Computed values

| Compound | Space group | Method | Result |
|---|---|---|---|
| tetragonal Zn$_{5}$Ag$_{2}$Co | I4/mmm, #139 | DFT-r2SCAN | resistivity times mean free path along worst axis 25.3 ×10⁻¹⁶ Ω m² |
| trigonal Zn$_{3}$PtRh$_{2}$ | P$\bar{3}$m1, #164 | DFT-r2SCAN | states at the Fermi level 0.34 per eV per atom |